Compound & Space group & Case & Functional & Result \\
\hline
Sr$_{3}$Hg$_{2}$ & P4/mbm & - & r2SCAN & formation energy -0.48 eV per atom \\
ordered Ba$_{0.5}$Sr$_{0.5}$HfO$_{3}$ & I$\bar{4}$2m & - & r2SCAN shifted to the HSE06 gap & ordinary-ray index of refraction at a wavelength of 589 nm 2.02; refractive index along the c axis at 589 nm 2.03 \\
MgIn3Ga4 & C2/m & - & r2SCAN & 450 nm reflectance 86 %; 550 nm reflectance 86 %; 633 nm reflectance 84 %; 650 nm reflectance 84 % \\
ordered Ba$_{0.25}$Sr$_{0.75}$O & Cmmm & - & r2SCAN & bulk modulus B 88 GPa \\
CsNa2Si17 & Fd-3m & - & r2SCAN & cell volume per atom 20.1 Å^3/atom \\
Mg$_{5}$AlSn$_{4}$ & P4/mmm & recoil-free γ-ray resonance absorption by tin-119 & r2SCAN & average Mössbauer isomer shift (IS) referenced to CaSnO$_{3}$ or SnO$_{2}$ 2.43 mm/s \\
FeCo2Al8 & Immm & - & r2SCAN & ρ × λ (worst axis) 51.2 ×10⁻¹⁶ Ω m² \\
Cr$_{4}$Fe$_{5}$ & I4/mmm & - & r2SCAN & logarithmic volume derivative of the magnetic moment 1.20; bulk modulus of elasticity 206 GPa \\
CrRh$_{3}$Ir$_{12}$ & P4/mmm & - & r2SCAN & shortest Cr–Ir bond length 2.68 angstrom; NN Ir–Ir separation 2.68 angstrom; shortest Rh–Ir bond length 2.68 angstrom \\
LaTaS4 & I41/amd & - & r2SCAN+rVV10 & conduction-band effective mass 0.72 mₑ \\
HfMnSi$_{2}$ & Immm & - & r2SCAN & net magnetization 0.00 μ_B/atom \\
La6InGe2 & Immm & - & r2SCAN & In 5p orbital occupancy per atom 2.2; occupied In 5p band centre relative to E$_{F}$ -1.21 eV; Ge 4s orbital occupancy per atom 1.3; occupied Ge 4s band centre relative to E$_{F}$ -8.08 eV; Ge 4p orbital occupancy per atom 2.8; occupied Ge 4p band centre relative to E$_{F}$ -2.06 eV \\
LaFeP2 & P4/nmm & - & r2SCAN & largest sphere-integrated spin magnetic moment 2.39 Bohr magnetons \\
NaEuAs$_{2}$O$_{7}$ & C2 & - & r2SCAN & As 4p orbital occupancy per atom 1.2; As 4p-band center vs. VBM (occupied states) -4.84 eV; O 2p orbital occupancy per atom 4.9; O 2p-band center vs. VBM (occupied states) -2.48 eV \\
Ba$_{5}$In$_{5}$Si & P$\bar{6}$m2 & - & r2SCAN & real part of the dielectric constant at a wavelength of 633 nm 0.29; imaginary part of the dielectric function at 633 nm 21 \\
BaAu$_{2}$Ga & Pmmn & - & r2SCAN & lightness (L*) 80; CIE a* -2; colour coordinate b* 6; chroma C* 6 \\